First-principles data

Ru(EtCp)2 adsorbed on Ru(0001) precovered with 1.3 (EtCp) per nm², surface cell area 1.59 nm² | rev-vdW-DF2 | shortest bond from adsorbate C to surface Ru 2.36 Å | shortest bond from adsorbate H to surface Ru 1.96 Å | longest C-C bond length within the adsorbate 1.53 Å | longest Ru-C bond length within the adsorbate 2.25 Å | C-H bond length within the adsorbate 1.15 Å
CHNH2 adsorbed on Ru/Si-terminated CsCl-type RuSi(110) | rev-vdW-DF2 | shortest bond from adsorbate C to surface Ru 2.00 Å | C-H bond length within the adsorbate 1.10 Å | C-N bond length within the adsorbate 1.32 Å | N-H bond length within the adsorbate 1.02 Å
clean RuAl(110) with adsorbed CF2, molecular adsorption, coverage 1.00 nm⁻² | r²SCAN+rVV10 (remark: at best metastable, as a reacted form is lower in r2SCAN+rVV10) | shortest bond from adsorbate C to surface Ru 2.03 Å | largest change in C-F bond length on adsorption 0.085 Å